crystal; space group; system; method; remark; equilibrium E_a for Al-vacancy-assisted diffusion from the ground-state site, Rh-rich [eV]; equilibrium activation energy Q for diffusion via Al vacancies in the Al-rich limit, measured from its lowest-energy site [eV]
RhAl; Pm-3m, cubic; solute La atoms, chemical potentials bounded by the elemental phases or spontaneous vacancy formation, competing compounds not considered; RPBE on r2SCAN geometries; "the same calculation in r2SCAN missed its lab check; this route is in doubt"; 1.49; 3.08